DFT results

PET-OMat-S (machine-learned potential) run on nickel, (111) slab, 18.0 Å film finished: surface formation energy = 2.04 J/m2 [observed: Ni (Fm-3m): mean surface energy = 1.94 J/m² (at melting point, in vacuum, zero creep)]
PET-OMAD-S (machine-learned potential) run on cadmium diarsenide (#92), (001) slab, 5.1 Å film finished: surface formation energy = 0.32 J/m2
PET-MAD-S 1.6 (machine-learned potential) run on strontium hexafluorogermanate (#166), (112̄0) slab, 7.1 Å film finished: surface formation energy = 0.26 J/m2
DFT-PBEsol run on Cd₂HgS₂Te (#119), (100) slab, 4.3 Å film finished: surface formation energy = 0.24 J/m2
MEAM (force field) run on Ti2Pt3 (Cmcm), (001) surface, 6.9 Å film (remark: doubtful: the cell's symmetry or starting geometry may have kept it from a lower structure) finished: surface formation energy = 2.50 J/m2
DFT-PBEsol run on CdZn4Se2Te3 (Cm), (010) surface, 4.2 Å film finished: surface formation energy = 0.28 J/m2
DFT-HSE06 run on MnNi₂Al₃ (#123), (110) slab, 4.0 Å film (remark: doubtful: it includes the strain energy of another functional's geometry) finished: surface formation energy = 1.54 J/m2
PET-OMat-S (machine-learned potential) run on AuSn₅P₄ (#139), (110) slab, 11.1 Å film finished: surface formation energy = 0.25 J/m2
DFT (LDA) run on Au₄Si (#20), (001) slab, 11.7 Å film (remark: doubtful: it includes the strain energy of another functional's geometry) finished: surface formation energy = 1.19 J/m2
DFT-r2SCAN run on MgV₂Rh₃ (#123), (110) slab, 8.0 Å film finished: surface formation energy = 2.08 J/m2
DFT-r2SCAN run on ThRhSb (#216), (110) slab, 7.0 Å film finished: surface formation energy = 1.18 J/m2
DFT-r2SCAN run on Mg₄HfAg₅ (#123), (101) slab, 12.5 Å film finished: surface formation energy = 1.22 J/m2
PET-OMat-S (machine-learned potential) run on In₈Sn₃ (#12), (110) slab, 13.0 Å film finished: surface formation energy = 0.34 J/m2
r²SCAN+D3(BJ)-ATM run on BaZrNb₂O₈ (#164), (112̄0) slab, 8.8 Å film finished: surface formation energy = 2.31 J/m2
PET-OMat-S (machine-learned potential) run on InSn (I41/amd), (110) surface, 5.1 Å film finished: surface formation energy = 0.36 J/m2
DFT-PBEsol run on NiCuSb2 (P-3m1), (11-20) surface, 6.1 Å film finished: surface formation energy = 1.04 J/m2
DFT-HSE06 run on Cs₂AuCuSe₂ (#12), (010) slab, 8.1 Å film finished: surface formation energy = 0.27 J/m2
PET-OMat-S (machine-learned potential) run on LaCuAlSi₂ (#119), (100) slab, 6.1 Å film finished: surface formation energy = 1.01 J/m2
DFT-PBEsol run on Pt₂GeSi (#51), (100) slab, 9.8 Å film finished: surface formation energy = 0.76 J/m2
DFT-PBEsol run on VMnRuZn (F-43m), (110) surface, 6.2 Å film (remark: doubtful) finished: surface formation energy = 2.30 J/m2
r²SCAN+rVV10 run on TaFeSi (#62), (100) slab, 6.1 Å film (remark: doubtful: it includes the strain energy of another functional's geometry) finished: surface formation energy = 3.35 J/m2
DFT-PBEsol run on TiTaO4 (P2/c), (001) surface, 5.0 Å film (remark: doubtful) finished: surface formation energy = 1.16 J/m2
DFT-r2SCAN run on orthorhombic perovskite calcium titanate, (001) slab, 5.3 Å film finished: surface formation energy = 1.09 J/m2
PET-OMat-S (machine-learned potential) run on RuNi₂Cu₂ (#166), (112̄0) slab, 7.7 Å film finished: surface formation energy = 2.13 J/m2
DFT-HSE06 run on Ti2GaN (R3m), (11-20) surface, 4.4 Å film (remark: doubtful: it includes the strain energy of another functional's geometry) finished: surface formation energy = 2.19 J/m2
DFT-HSE06 run on Hf₃Ru₂Ni (#123), (110) slab, 11.3 Å film (remark: doubtful: it includes the strain energy of another functional's geometry) finished: surface formation energy = 2.13 J/m2
EAM (force field) run on Zr₂Co₂Al (#71), (010) slab, 7.8 Å film finished: surface formation energy = 1.56 J/m2
MS1 run on CaAuInGa (#36), (110) slab, 12.5 Å film (remark: doubtful: it includes the strain energy of another functional's geometry) finished: surface formation energy = 0.97 J/m2
DFT-HSE06 run on LuTeH (#187), (112̄0) slab, 7.7 Å film finished: surface formation energy = 0.70 J/m2
DFT-r2SCAN run on Ni₃GeSe₄ (#121), (100) slab, 5.4 Å film finished: surface formation energy = 0.52 J/m2
PET-MAD-S 1.6 (machine-learned potential) run on BaGa (P63/mmc), (11-20) surface, 16.8 Å film finished: surface formation energy = 0.60 J/m2
DFT-PBEsol run on La₂I₅ (#11), (010) slab, 8.6 Å film finished: surface formation energy = 0.31 J/m2